[SCAN] high quartz (silica), +2% biaxial strain in the (10-10) plane, other dimensions held (remark: doubtful): hole mass (harmonic mean over directions) = 2.718 m_e
[PBEsol] HfZrN2O [#8], +1.5% biaxial strain in the (010) plane: hole mass (harmonic mean over directions) = 0.903 m_e, energy relative to the unstrained cell = 7.005 meV/atom, mean in-plane stress, positive in tension = 6.513 GPa
[r²SCAN+rVV10] WMoSe4 (tungsten molybdenum selenide) [#187] (remark: doubtful: two programs disagree under rev-vdW-DF2): hole mass (harmonic mean over directions) = 0.887 m_e
[PBE] Sc2GaAlN4 [C2/m]: hole mass (harmonic mean over directions) = 0.571 m_e
[rev-vdW-DF2] Sc2InYN4 [P2/m]: hole mass (harmonic mean over directions) = 0.402 m_e
[PBEsol] calcium phosphide [#164], +2% uniaxial strain along [11-20], other dimensions held: hole mass (harmonic mean over directions) = 0.406 m_e, energy relative to the unstrained cell = 2.514 meV/atom, uniaxial stress, positive in tension = 1.671 GPa
[PBE] Lu2ScInN4 (lutetium scandium indium nitride) [#119]: hole mass (harmonic mean over directions) = 0.341 m_e
[LDA] Mo2Se3Te [P3m1], +1.6% biaxial strain in the (0001) plane: hole mass (harmonic mean over directions) = 0.981 m_e, energy relative to the unstrained cell = 6.826 meV/atom, mean in-plane stress, positive in tension = 3.381 GPa
[PBEsol] Ca2SrTi3O9 (calcium strontium titanium oxide) [#38], -4.5% uniaxial strain along [100], other dimensions held: hole mass (harmonic mean over directions) = 1.205 m_e, energy relative to the unstrained cell = 28.22 meV/atom, uniaxial stress, positive in tension = -17.55 GPa
[AM05] Cd2ZnTe3 (cadmium zinc telluride) [#119]: hole mass (harmonic mean over directions) = 0.158 m_e
[LDA+U] hexagonal germania (remark: doubtful): hole mass (harmonic mean over directions) = 7.944 m_e
[PBE] RbAgO (rubidium silver oxide) [#139], -0.5% biaxial strain in the (001) plane (remark: doubtful): hole mass (harmonic mean over directions) = 3.613 m_e
[PBE] W3MoS4Se4 [#6]: hole mass (harmonic mean over directions) = 0.779 m_e
[r2SCAN] Mg2CdZnS4 (magnesium cadmium zinc sulfide) [#8]: hole mass (harmonic mean over directions) = 0.580 m_e
[PBE] InGaAl2Se6 (indium gallium aluminum selenide) [#8], +2.4% biaxial strain in the (001) plane (remark: doubtful): hole mass (harmonic mean over directions) = 0.773 m_e
[PBEsol] Ga5AlP6 [P3m1], +6.75% shear strain between [0001] and [1-100]: hole mass (harmonic mean over directions) = 0.229 m_e, energy relative to the unstrained cell = 12.60 meV/atom, shear stress = 2.909 GPa